{"formula": "AuAlTe2", "sg": "I-42d", "case": "element: Au", "xc": "r2SCAN+rVV10, harmonic", "RMS displacement of Au along one axis at 298 K (r2SCAN) [Å]": 0.207}